According to DFT-r2SCAN, PtAu (No. 166) has a resistivity at 300 K of 4 μΩ cm. In experiments on Au0.5Pt0.5 (alloy), the resistivity is 43.5 μΩ cm (quenched single-phase solid solution, approximate maximum near 50% Au).
According to LDA (VWN), AgBiTe$_{2}$ (silver bismuth telluride) (No. 166) has a density of states within about 0.2 eV of the Fermi level of 0.196 states/eV per atom and a mean Fermi velocity of 5.897 10⁵ m/s.
According to DFT-HSE06, ScRhZnAu (No. 47) (remark: doubtful: it includes the strain energy of another functional's geometry) has a formation energy of -0.7 eV per atom.
At the PBEsol+DMFT level, CoCuCrS$_{4}$ (No. 16) shows a largest lasting moment of a d shell in the paramagnet of 1.363 μB and a largest instantaneous moment of a d shell of 1.891 μB.
At the DFT-HSE06 level, In$_{5}$AlN$_{6}$ (No. 65) shows a theoretical smallest direct gap of 2.301 eV.
At the PET-OMAD-S (machine-learned potential) level, Pb$_{2}$SnS$_{2}$Te (No. 164) (remark: without LO-TO splitting) shows a highest zone-center phonon frequency of 196 cm⁻¹.
According to DFT-PBEsol, Ba$_{3}$As$_{2}$ (barium arsenide) (No. 164) has an elastic constant C44 of 19.13 GPa, a Poisson's ratio (Hill average) of 0.305, a longitudinal speed of sound in a polycrystal of 3.232 km/s, a transverse speed of sound in a polycrystal of 1.711 km/s and an elastic Debye temperature of 171.9 K.
At the DFT (LDA) level, ordered Cd$_{0.75}$Zn$_{0.25}$S (No. 215) shows a highest zone-centre vibration of the computed cell of 308.8 cm⁻¹.
According to AM05, CrPb3SeTe3 (R3m) (remark: doubtful: it includes the strain energy of another functional's geometry) has a formation energy of -0.2 eV per atom.
According to DFT (LDA), Sr$_{2}$TiGeO$_{6}$ (No. 225) has a volume of 11 Å³ per atom.
At the DFT-PBEsol level, Na$_{3}$ScCl$_{6}$ (No. 148) shows a static dielectric constant of 7.
At the DFT-r2SCAN level, Sr3Sc2O6 (I4/mmm) (-2.4% biaxial strain in the (001) plane) shows a lattice constant a of 3.959 Å, a lattice constant c of 20.43 Å, a density of 4.654 g/cm³, a mean distance to the nearest neighbour of 2.131 Å, a shortest distance from Sr to its first shell of neighbours of 2.429 Å and a longest distance from Sr to its first shell of neighbours of 2.587 Å.